Simulation summary

With r2SCAN+rVV10 with HSE06 band edges, we obtain for rhombohedral BaTiO3 (11-20)/tetragonal BaTe2 (112) a hole barrier from BaTiO3 into BaTe2 of -3.25 eV and an electron barrier from BaTe2 into BaTiO3 of -0.665 eV. With r2SCAN+rVV10 with HSE06 band edges, we obtain for tetragonal BiOBr (001)/cubic Ge (100), lattice match 3 a hole barrier from BiOBr into Ge of -3.04 eV and an electron barrier from Ge into BiOBr of -0.920 eV. Calculations on the ZrCl2 bilayer with r2SCAN+rVV10 yield a work of separation of 0.252 J m⁻², an interlayer shear stiffness of 13.2 GPa/nm and a vertical gap between the layers' outermost atomic centres of 3.05 angstrom. Calculations on Au3Ta in contact with amorphous SiO2 with DFT (r2SCAN) (remark: a learned potential made the glass) yield an EWF of 4.58 eV, a Φm,vac (separated metal slab) of 4.67 eV and a W_sep (unrelaxed) of 0.275 J m⁻².